When MoO2Cl2 adsorbed on a full inhibitor layer of dichlorodimethylsilane (bound by SiMe2Cl2 + H* → SiC2H6Cl* + HCl; 2.8 per nm²), less one molecule per cell, on amorphous SiO2 surface with an OH density of 4.1 nm⁻² (supercell area 1.45 nm², p_gas = 10 Pa) is calculated with transition-state theory on ωB97M-V//r²SCAN+rVV10 (remark: not checked against measurements; one patch of a glass that a learned potential made; the slab has a lower form; with estimated vibrations), the lg θeq for molecular adsorption at 400 °C, with no reactions considered is -8.1.

When RuO4 adsorbed on a full inhibitor layer of butanoic acid (bound by nPrCOOH + NH2* → C4H7O2* + NH3; 4.3 per nm²) on a-Si3N4 with an areal density of 4.3 per nm² for NH2 and 4.3 per nm² for NH (supercell area 1.16 nm², p_gas = 10 Pa) is calculated with transition-state theory on optB88-vdW//r²SCAN+rVV10 (remark: not checked against measurements; one patch of a glass that a learned potential made; the slab has a lower form; with estimated vibrations), the lg θeq for molecular adsorption at 250 °C, with no reactions considered is -6.0.

When (cyclopentadienyl)tris(dimethylamido)hafnium adsorbed on a full inhibitor layer of butanal (bound by butanal → C4H7O* + ½ H2; 3.8 per nm²), less one molecule per cell, on bare ruthenium(0001) (supercell area 1.57 nm², p_gas = 10 Pa) is calculated with transition-state theory on rev-vdW-DF2//r²SCAN+rVV10 (remark: not checked against measurements; the inhibitors move aside, over an unknown barrier; with estimated vibrations), the lg θeq for molecular adsorption at 250 °C, with no reactions considered is -9.0.

When Mo(CO)6 adsorbed on a full inhibitor layer of butyltrihydroxysilane (bound by Si(nBu)(OH)3 → SiC4H11O3* + ½ H2; 5.4 per nm²) on bare tungsten(110) (supercell area 1.48 nm², p_gas = 10 Pa) is calculated with transition-state theory on optB88-vdW//r²SCAN+rVV10 (remark: not checked against measurements; with estimated vibrations), the lg θeq for molecular adsorption at 250 °C, with no reactions considered is -7.9.

We ran transition-state theory on r²SCAN+rVV10 on bis(cyclopentadienyl)ruthenium adsorbed on a full inhibitor layer of butylphosphonic acid (bound by BuPO3H2 → PC4H10O3* + ½ H2; 5.6 per nm²) on pristine TiN(100) (supercell area 1.78 nm², p_gas = 10 Pa) (remark: not checked against measurements; its electronic state is in doubt; with estimated vibrations) and found that its lg θeq for molecular adsorption at 250 °C, with no reactions considered is -8.9.

We ran transition-state theory on optB88-vdW//r²SCAN+rVV10 on Mo(CO)6 adsorbed on a full inhibitor layer of trimethoxy(propyl)silane (bound by Si(nPr)(OMe)3 → SiC5H13O2* + CH2O* + ½ H2; 2.0 per nm²) on bare molybdenum(110) (supercell area 1.54 nm², p_gas = 10 Pa) (remark: not checked against measurements; with estimated vibrations) and found that its lg θeq for molecular adsorption at 250 °C, with no reactions considered is -6.5.

When MoO2Cl2 adsorbed on a full inhibitor layer of benzenethiol (bound by PhSH + OH* → C6H5S* + H2O; 2.7 per nm²) on amorphous Al2O3 surface with an OH density of 7.2 nm⁻² (supercell area 1.11 nm², p_gas = 10 Pa) is calculated with transition-state theory on optB88-vdW//r²SCAN+rVV10 (remark: not checked against measurements; one patch of a glass that a learned potential made; the slab has a lower form; with estimated vibrations), the lg θeq for molecular adsorption at 400 °C, with no reactions considered is -4.9.

When MoO2Cl2 adsorbed on a full inhibitor layer of acetic acid (bound by AcOH + OH* → C2H3O2* + H2O; 4.5 per nm²), less one molecule per cell, on hydroxylated monoclinic ZrO2(-111), with 4.5 bridging OH per nm² (1.33 nm² cell, gas at 10 Pa) is calculated with transition-state theory on optB88-vdW//r²SCAN+rVV10 (remark: not checked against measurements; with estimated vibrations), the lg θeq for molecular adsorption at 400 °C, with no reactions considered is -0.6.